Computed values

Ge₂SbGaTe₅ [P3m1] by PET-OMat-S (machine-learned potential) (remark: doubtful: it includes the strain energy of another functional's geometry) => E_form -0.12 eV atom⁻¹